## TiV4MnRu2 in P4/mmm, (100) surface
r2SCAN meta-GGA results
specific surface energy: 2.85 J m-2

## Cu2ZrScAs3 in P6_3mc, no. 186
r2SCAN meta-GGA results
crystallographic density D_x: 6.33 g/cc
energy above the lowest-energy combination of other phases: 13 meV/atom
energy of cohesion: 4.59 eV/atom
DOS at E_F: 0.16 per eV per atom

## Cu2AgCs3Te2S(110) slab in Cmcm, no. 63
r2SCAN meta-GGA results
specific surface energy: 0.19 J m-2

## Hg2InBi5 in Cm
r2SCAN+rVV10 results
incompressibility: 38 GPa

## monoclinic VAg3O4
r2SCAN meta-GGA results
crystallographic density D_x: 6.30 g/cc
energy above the lowest-energy combination of other phases: -49 meV/atom
energy of cohesion: 4.33 eV/atom

## Ge2TeBr2(0001) slab in R-3m, no. 166
r2SCAN+rVV10 results
specific surface energy: 0.11 J m-2

## orthorhombic Y2Mo3O12 in Pbcn
HSE06 hybrid DFT results
theoretical E_g^dir: 5.53 eV
bandgap calculated with spin–orbit coupling (SOC): 5.47 eV
measured: Y2Mo3O12 (phase not stated): optical gap = 4.1 eV (undoped, sol-gel sample, absorbs water, optical absorption)

## HfGeO4 in I4_1/amd, no. 141
r2SCAN meta-GGA results
electronic contribution to the dielectric constant from r2SCAN: 4.00

## OsSb2Se in P21/c, elements: metals
DFT (PBEsol) results
lowest E_f (antisite pair): 4.43 eV

## ThY7N8 in P4_332, no. 212
r2SCAN meta-GGA results
surface energy for the energetically favored orientation and termination: 1.13 J m-2
work function ϕ of the energetically favoured termination of the easiest-to-form crystal face: 1.80 eV

## MgZnTe2 in R3m
r2SCAN+rVV10 results
incompressibility: 44 GPa

## Na3BO3(0001) slab in P6_3/m, no. 176
r2SCAN meta-GGA results
E_vac − E_VBM: 4.80 eV

## Na2SeS4 in P2_1/c, no. 14
r2SCAN+rVV10 results
modulus of rigidity: 5 GPa
E: 14 GPa

## V4HfO6 in Pnma, no. 62
r2SCAN+U results
theoretical energy gap: 2.42 eV

## Zr5Sc3Li2N9(001) slab in P2/m, no. 10
r2SCAN meta-GGA results
specific surface energy: 0.47 J m-2

## FePrSi in P4/nmm, no. 129
r2SCAN meta-GGA results
remark: 4f moments left out
magnetization M: 0.00 μB/atom

## Pd8MgSb2 in Immm, no. 71
r2SCAN meta-GGA results
crystallographic density D_x: 10.19 g/cc
energy above the lowest-energy combination of other phases: 8 meV/atom
energy of cohesion: 4.06 eV/atom
DOS at E_F: 0.29 per eV per atom

## ScLiTe2(10-14) slab in R-3m, no. 166, slab: large
the study of adsorption in HSE06+D4 (starting from r2SCAN+rVV10's structures) results
ΔE_ads(CO) at the HSE06-D4 level: -0.74 eV

## Ir10Co8Mn2B(0001) slab in R-3m, no. 166
PET-MAD, on structures that it relaxed and DFT didn't results
remark: on (0001), with the saddle 0.45 eV below the gas
MLIP activation barrier E_a for H2O dissociation from the gas phase at MLIP-optimized geometries: 0.00 eV

## Ta6CN2 in P-31m, no. 162
r2SCAN meta-GGA results
volume per atom: 13.4 Å^3/atom

## AgY5Lu6O18 in P-1, no. 2
r2SCAN meta-GGA results
volume per atom: 14.4 Å^3/atom

## perovskite SnCaO3
r2SCAN+rVV10, averaged at 300 K results
average effective mass of holes: 3.84 m_0

## Pd13Mg3Si2(115) slab in P4/mmm, no. 123
DFT (PBEsol) results
specific surface energy: 1.56 J m-2

## Co3CaAs8O16 in P2/m, no. 10
r2SCAN+U results
ΔH_f: -1.50 eV/atom